Simulation summary

According to r²SCAN, PbZn₃S₃Te (R3m, rhombohedral) has a directional harmonic mean hole mass ⟨1/m_h*⟩⁻¹ of 0.398 m₀.